{"compound": "monoclinic W3SnSe5Te3", "space_group": "Pm, no. 6", "system": "-3% uniaxial strain along [010]", "method": "vdW-DF2", "mean density of states in a window of roughly ±0.4 eV centred on E_F [states/eV per atom]": 0.279}
{"compound": "monoclinic WVO4", "space_group": "P21/c, no. 14", "system": "spins alternating (001) planes", "method": "DFT (r2SCAN)", "mean density of states in a window of roughly ±0.4 eV centred on E_F [states/eV per atom]": 0.424, "maximum site-projected spin moment [Bohr magnetons]": 1.834}
{"compound": "trigonal GeSi7C7Sn", "space_group": "P3m1, no. 156", "system": "+1% uniaxial strain along [0001]", "method": "DFT-LDA", "mean density of states in a window of roughly ±0.4 eV centred on E_F [states/eV per atom]": 0.147, "energy relative to the unstrained structure [meV atom⁻¹]": 1.535, "stress along the uniaxial loading direction (positive for tension) [GPa]": 4.178}
{"compound": "orthorhombic MnFe2Co4Ni5", "space_group": "Pmmm, no. 47", "system": "+3.6% uniaxial strain along [001]", "method": "DFT-LDA", "mean density of states in a window of roughly ±0.4 eV centred on E_F [states/eV per atom]": 1.216, "spin polarization around the Fermi energy [%]": -12.21, "maximum site-projected spin moment [Bohr magnetons]": 2.606}
{"compound": "orthorhombic WMo2VS8", "space_group": "Imm2, no. 44", "system": "-3.6% biaxial strain in the (010) plane", "method": "rev-vdW-DF2", "mean density of states in a window of roughly ±0.4 eV centred on E_F [states/eV per atom]": 0.294, "energy relative to the unstrained structure [meV atom⁻¹]": 41.45, "mean biaxial stress (tension positive) [GPa]": -11.03}
{"compound": "monoclinic ordered Hf0.4Zr0.6Se2", "space_group": "C2/m, no. 12", "system": "-0.75% uniaxial strain along [010]", "method": "DFT (PBE)", "remark": "doubtful", "mean density of states in a window of roughly ±0.4 eV centred on E_F [states/eV per atom]": 0.335}
{"compound": "orthorhombic NbRu2IrO8", "space_group": "Imm2, no. 44", "system": "at 2.5 GPa", "method": "DFT (PBE)", "mean density of states in a window of roughly ±0.4 eV centred on E_F [states/eV per atom]": 0.489}
{"compound": "tetragonal ZrCo4Al8", "space_group": "I4/mmm, no. 139", "method": "DFT (PBEsol)", "mean density of states in a window of roughly ±0.4 eV centred on E_F [states/eV per atom]": 0.654}
{"compound": "tetragonal Pb3Mo2O7", "space_group": "I4/mmm, no. 139", "method": "DFT (PBEsol)", "mean density of states in a window of roughly ±0.4 eV centred on E_F [states/eV per atom]": 0.420}
{"compound": "monoclinic ZrNbSi4", "space_group": "C2/m, no. 12", "method": "DFT (r2SCAN)", "mean density of states in a window of roughly ±0.4 eV centred on E_F [states/eV per atom]": 0.368}
{"compound": "TaNbC2", "space_group": "Cm", "system": "-4.5% uniaxial strain along [100]", "method": "DFT (PBE)", "mean density of states in a window of roughly ±0.4 eV centred on E_F [states/eV per atom]": 0.332, "energy relative to the unstrained structure [meV atom⁻¹]": 33.94, "stress along the uniaxial loading direction (positive for tension) [GPa]": -21.27}
{"compound": "trigonal ordered W0.5Mo0.5Al5", "space_group": "P312, no. 149", "method": "DFT (PBEsol)", "mean density of states in a window of roughly ±0.4 eV centred on E_F [states/eV per atom]": 0.190}
{"compound": "trigonal ReMoWO9", "space_group": "P3m1, no. 156", "method": "DFT (r2SCAN)", "mean density of states in a window of roughly ±0.4 eV centred on E_F [states/eV per atom]": 0.141}
{"compound": "hexagonal ordered LaNi4Al0.5Ga0.5", "space_group": "P-6m2, no. 187", "system": "+4.5% shear strain between [1-100] and [0001]", "method": "DFT (PBEsol)", "mean density of states in a window of roughly ±0.4 eV centred on E_F [states/eV per atom]": 0.680, "energy relative to the unstrained structure [meV atom⁻¹]": 5.735, "σ_shear [GPa]": 2.821}
{"compound": "monoclinic GaAlBSb3", "space_group": "Cm, no. 8", "method": "DFT (r2SCAN)", "mean density of states in a window of roughly ±0.4 eV centred on E_F [states/eV per atom]": 0.283}
{"compound": "tetragonal ordered In1.5Ga0.5NAs", "space_group": "P-4m2, no. 115", "system": "+1% biaxial strain in the (100) plane", "method": "DFT (PBEsol)", "mean density of states in a window of roughly ±0.4 eV centred on E_F [states/eV per atom]": 0.184, "energy relative to the unstrained structure [meV atom⁻¹]": 0.557, "mean biaxial stress (tension positive) [GPa]": 0.752}
{"compound": "tetragonal Fe2PtPd", "space_group": "P4/mmm, no. 123", "system": "spins ferromagnetic", "method": "DFT (PBEsol)", "mean density of states in a window of roughly ±0.4 eV centred on E_F [states/eV per atom]": 0.746, "spin polarization around the Fermi energy [%]": -44.01, "maximum site-projected spin moment [Bohr magnetons]": 2.862}
{"compound": "orthorhombic ordered Ba4BiAs0.5P0.5", "space_group": "Amm2, no. 38", "method": "rSCAN", "mean density of states in a window of roughly ±0.4 eV centred on E_F [states/eV per atom]": 0.535}
{"compound": "monoclinic TiIr3O8", "space_group": "C2/m, no. 12", "system": "at 10 GPa", "method": "DFT (PBEsol)", "mean density of states in a window of roughly ±0.4 eV centred on E_F [states/eV per atom]": 0.394}
{"compound": "trigonal ordered SnS1.25Se0.75", "space_group": "P3m1, no. 156", "system": "on the lattice of W4S5Se3", "method": "optB88-vdW", "mean density of states in a window of roughly ±0.4 eV centred on E_F [states/eV per atom]": 0.512}
{"compound": "Mn3PtN", "space_group": "R-3m", "system": "+1% biaxial strain in the (10-10) plane", "method": "DFT (PBEsol)", "mean density of states in a window of roughly ±0.4 eV centred on E_F [states/eV per atom]": 1.189, "maximum site-projected spin moment [Bohr magnetons]": 2.284, "energy relative to the unstrained structure [meV atom⁻¹]": 1.962, "mean biaxial stress (tension positive) [GPa]": 2.850}
{"compound": "monoclinic HfNbO4", "space_group": "Pc, no. 7", "system": "on the lattice of HfVO4", "method": "DFT (PBE)", "mean density of states in a window of roughly ±0.4 eV centred on E_F [states/eV per atom]": 0.401}
{"compound": "RuIrO4", "space_group": "P21/c", "system": "-4.5% biaxial strain in the (001) plane", "method": "DFT (PBEsol)", "mean density of states in a window of roughly ±0.4 eV centred on E_F [states/eV per atom]": 0.534, "energy relative to the unstrained structure [meV atom⁻¹]": 65.19, "mean biaxial stress (tension positive) [GPa]": -24.36}
{"compound": "trigonal VGe2Sb", "space_group": "P3m1, no. 156", "system": "at 2 GPa", "method": "DFT-LDA", "mean density of states in a window of roughly ±0.4 eV centred on E_F [states/eV per atom]": 0.698}